Formula	System	Method	Remark	Result
O vacancy near the SiO$_{2}$/4H-SiC(1-100) interface	5.5 Å from interface 1 in a-SiO$_{2}$, coordinated by 2 Si	HSE06	one site in one model; a metastable level; this method missed its lab check	E$_{opt}$(+2 → +1) above E$_{V}$ of 4H-SiC 2.86 eV; Franck-Condon relaxation energy in charge state +1 after the vertical transition from +2 2.02 eV; offset ΔQ of the potential energy minima in the configuration coordinate diagram, +2/+1 3.3 amu^½ Å
C-for-Si substitution in the near-interface region of the Al$_{2}$O$_{3}$/4H-SiC(0001) stack	0.6 Å deep in 4H-SiC from interface 2, Al$_{2}$O$_{3}$ on the (000-1) C face, 4-fold C-coordinated site	HSE06	one site in one model; includes a wider rearrangement of the stack; not converged with the cell's size; this method missed its lab check; includes rebonding	E$_{opt}$(-1 → -2) above E$_{V}$ of 4H-SiC 2.84 eV; Franck-Condon relaxation energy in charge state -2 after the vertical transition from -1 0.21 eV; offset ΔQ of the potential energy minima in the configuration coordinate diagram, -1/-2 18.8 amu^½ Å